Calculated properties

With DFT (PBE), we obtain for zirconium titanium molybdenum silicide (ZrTi₂MoSi₈) (C222) (uniaxial strain ∥ [001]: -2.4%) a longest Zr bond length in the first coordination shell of 2.867 Å and a mean lateral strain ε_lat of 0.405 %. With DFT (PBEsol), we obtain for intermetallic Hf₂ZrAl (Pmm2) ((010) in-plane biaxial strain of -0.8%) a longest Zr bond length in the first coordination shell of 3.163 Å and an out-of-plane strain normal to (010) of 0.706 %. Calculations on ZrTiV2N4 (P2/m) (+2.4% biaxial strain in the (001) plane) with r2SCAN meta-GGA (remark: doubtful) yield a longest Zr bond length in the first coordination shell of 2.218 Å and an out-of-plane strain normal to (001) of -1.841 %. Calculations on zirconium niobium titanium silicide (Zr₃NbTi₄Si₈) (Pmm2) ((001) in-plane biaxial strain of +0.8%) with DFT (PBE) yield a longest Zr bond length in the first coordination shell of 3.100 Å and an out-of-plane strain normal to (001) of -1.026 %. With PBE+D3(BJ), we obtain for Hf3Zr2S10 (C2/m) (+2% uniaxial strain along [010]) a longest Zr bond length in the first coordination shell of 2.567 Å and a mean lateral strain ε_lat of -0.361 %. Calculations on Hf2ZrRuN4 (Pmmm) (+1.6% biaxial strain in the (001) plane) with r2SCAN meta-GGA yield a longest Zr bond length in the first coordination shell of 2.304 Å and an out-of-plane strain normal to (001) of -1.196 %. Calculations on ZrSi₂O₆ (C2) (uniaxial strain ∥ [010]: +3.6%) with DFT (PBEsol) yield a longest Zr bond length in the first coordination shell of 1.947 Å and a mean lateral strain ε_lat of 0.175 %. With DFT (PBEsol), we obtain for zirconium tantalum titanium silicide (Zr₂TaTiSi₄) (Pm) (uniaxial strain ∥ [100]: +2%) a longest Zr bond length in the first coordination shell of 2.929 Å and a mean lateral strain ε_lat of -0.473 %. With r2SCAN meta-GGA, we obtain for hafnium zirconium oxide (Hf₃ZrO₈) (Amm2) (uniaxial strain ∥ [001]: -1%) a longest Zr bond length in the first coordination shell of 2.075 Å and a mean lateral strain ε_lat of 0.106 %. Calculations on ZrI₄ (zirconium tetraiodide) (P2/c) (uniaxial strain ∥ [100]: +2.4%) with PBE+D3(BJ) yield a longest Zr bond length in the first coordination shell of 3.027 Å and a mean lateral strain ε_lat of -0.571 %.